{"compound": "As2Mg4Mn2Te3", "space_group": "I-4m2", "method": "HSE", "theoretical energy gap [eV]": 1.91}